First-principles data

compound & space group & functional & calculated density [g/cm³] & E$_{compound}$ − E$_{competing}$ phases [meV atom⁻¹] & cohesive energy [eV per atom] \\
\hline
Sr2ThSi2O8 & R-3m & r2SCAN+rVV10 & 6.02 & 32 & 6.75 \\